Computed values

r2SCAN meta-GGA run on BAs (F-43m), in shear on (111) along [11-2], other stresses relaxed finished: relative change in shear-plane spacing at 1.4% shear strain = 0.0 %, relative change in shear-plane spacing at 3.5% shear strain = 0.0 %, relative change in shear-plane spacing at 7% shear strain = 0.2 %, relative change in shear-plane spacing at 10.5% shear strain = 0.3 %, relative change in shear-plane spacing at 14% shear strain = 0.5 %, relative change in shear-plane spacing at 17.5% shear strain = 0.7 %